Computed values

## triclinic TlHg2InBr4 in No. 1
r2SCAN+rVV10 results
avg. Bader charge (Tl): 0.66 e
avg. Bader charge (Hg): 0.03 e
avg. Bader charge (In): 1.43 e
avg. Bader charge (Br): -0.54 e

## HfTiSnO6 in P42nm
r2SCAN results
avg. Bader charge (Hf): 2.75 e
avg. Bader charge (Ti): 2.40 e
avg. Bader charge (Sn): 2.61 e
avg. Bader charge (O): -1.30 e